{"formula": "titanium carbide", "sg": "Fm-3m", "case": "argon trapped by the carbon vacancy", "xc": "r2SCAN+rVV10 on rescaled r2SCAN geometries", "remark": "not checked against measurements; the lowest interstitial has a host atom off its site, which may take a high barrier to reach", "log₁₀(N_vac/N_host) for a trapped Ar fraction of 0.5 at T = 100 °C": -55.5, "log₁₀(N_vac/N_host) for a trapped Ar fraction of 0.5 at T = 400 °C": -30.2, "log₁₀(N_vac/N_host) for a trapped Ar fraction of 0.5 at T = 800 °C": -18.5}
{"formula": "Ni2Al3", "sg": "P-3m1", "case": "Ar trapped at a vacancy of Al, the lowest of the inequivalent Al sites", "xc": "PBEsol on rescaled r2SCAN geometries", "remark": "not checked against measurements; includes the vacancy's move to another kind of site", "log₁₀(N_vac/N_host) for a trapped Ar fraction of 0.5 at T = 100 °C": -45.7, "log₁₀(N_vac/N_host) for a trapped Ar fraction of 0.5 at T = 400 °C": -25.8, "log₁₀(N_vac/N_host) for a trapped Ar fraction of 0.5 at T = 800 °C": -16.6}
{"formula": "dititanium nitride", "sg": "P4_2/mnm", "case": "argon trapped by the titanium vacancy", "xc": "r2SCAN", "remark": "not checked against measurements", "log₁₀(N_vac/N_host) for a trapped Ar fraction of 0.5 at T = 100 °C": -50.2, "log₁₀(N_vac/N_host) for a trapped Ar fraction of 0.5 at T = 400 °C": -28.0, "log₁₀(N_vac/N_host) for a trapped Ar fraction of 0.5 at T = 800 °C": -17.7}